Within HSE06 on r2SCAN geometries, a Zn atom (bonded to 4 O; 2.26 Å from the defect) at interstitial H (charge -1; as a hydroxyl; nearest metals Zn at 2.2 Å, Zn at 2.3 Å, Ga at 2.4 Å, In at 2.7 Å and In at 3.0 Å) in amorphous-phase InGaZnO4 (remark: such values missed their lab check; a learned potential made the glass; it may ionize in a larger cell; metals trap two of the electrons, and in HSE06 such forms are almost never as stable as charge +1; includes a lasting rearrangement of the glass) is found to have a ⁶⁷Zn quadrupole coupling C_Q (eQV_zz/h) of 21.0 MHz.